Simulation summary

crystal	space group	system	theory	remark	surface energy [J/m2]
Li4Mg4Pt3AuIn4(111)	P-43m, cubic	another termination	GGA-PBEsol	-	1.02
TaPtGa	F-43m	(331) surface	r²SCAN	may be polar	2.31
KCd4P3(10-11)	R-3m, rhombohedral	-	r2SCAN+rVV10	-	0.63
Sc3Se4	Cmmm	(111) surface	r²SCAN	-	0.64